Calculations on the H_i (q = 0) defect in monoclinic Zr2Ta2WC5 (space group C2/m, monoclinic) (30-atom cell) with DFT-HSE06 yield a density of states within about 0.4 eV of the Fermi level of 0.231 states/eV per atom.
Calculations on triclinic Ta2AgF12 (space group P-1, triclinic) with r2SCAN+D3(BJ)-ATM yield a density of states within about 0.4 eV of the Fermi level of 0.195 states/eV per atom.
With rev-vdW-DF2, we obtain for As substituting for Nb (site 1 of 2) in NbSe2 (space group P63/mmc) (1 in 12) a density of states within about 0.4 eV of the Fermi level of 0.611 states/eV per atom.
With DFT-HSE06, we obtain for the Mo_Al defect in Ti2AlC MAX phase (1 in 8) a density of states within about 0.4 eV of the Fermi level of 0.408 states/eV per atom.
With HLE17, we obtain for the V_Ti (q = 0) defect in tetragonal Ba2Ti2O5 (space group P4/mmm, tetragonal) (36-atom cell) a density of states within about 0.4 eV of the Fermi level of 0.374 states/eV per atom.
Calculations on monoclinic Ag7Au2Cu (space group Pm, monoclinic) with DFT-HSE06 yield a density of states within about 0.4 eV of the Fermi level of 0.215 states/eV per atom.
With DFT-HSE06, we obtain for the Li_Hf defect (13-fold site) in tetragonal Hf5Te4 (space group I4/m, tetragonal) (1 in 15) a density of states within about 0.4 eV of the Fermi level of 0.468 states/eV per atom.
Calculations on the Ag_Mo defect in tetragonal TaMoN (space group P4/nmm, tetragonal) (12.5% Ag) with DFT-PBEsol yield a density of states within about 0.4 eV of the Fermi level of 0.386 states/eV per atom.